cubic CaIn in Pm-3m, cubic | RPA on RPBE's orbitals, for r2SCAN's lowest face | RPA surface energy: 0.74 J/m2
V6CoNi in Pm-3 | RPA on RPBE's orbitals, for r2SCAN's lowest face | RPA surface energy: 3.09 J/m2
rock-salt ZrN in Fm-3m | RPA on RPBE's orbitals, for r2SCAN's lowest face | RPA surface energy: 1.87 J/m2
orthorhombic HfNbB₂ in Amm2, orthorhombic | RPA on RPBE's orbitals, for r2SCAN+rVV10's lowest face | RPA surface energy: 2.82 J/m2
Mg5Hf3 in P4/mmm | RPA on RPBE's orbitals, for r2SCAN+rVV10's lowest face | RPA surface energy: 0.85 J/m2
pyrite-type GeN₂ | RPA on RPBE's orbitals, for r2SCAN+rVV10's lowest face | RPA surface energy: 2.23 J/m2
BaYPd8B2 in P6/mmm | RPA on RPBE's orbitals, for r2SCAN's lowest face | RPA surface energy: 1.38 J/m2
cubic ThB₆ in Pm-3m, cubic | RPA on RPBE's orbitals, for r2SCAN's lowest face | RPA surface energy: 1.46 J/m2